Compound & Symmetry & Case & Functional & Remark & Result \\
\hline
Zr3SSe5 & P3m1 & Sn substituting for Zr (site 1 of 3), 1 in 12 & HSE06+D3(BJ) & doubtful: it includes the strain energy of another functional's geometry & substitution energy E$_{sub}$ 4.08 eV \\
S3 Se2 Zn5 & Imm2, #44 & (010) facet, 9.7 Å film & DFT (LDA) & - & EA 4.10 eV \\
Fe3Co2Pt4 & C2/m & - & DFT-PBEsol & - & shortest interatomic distance 2.573 Å \\
Ca3 Co4 Ga2 & C2/m, #12 & (010) facet, 6.1 Å film & DFT-r2SCAN & - & DOS within ~0.2 eV of E$_F$ 0.525 states/eV per atom; electron spin polarization in an energy window around E$_F$ -21.57 %; maximum local spin moment 1.686 μ_B \\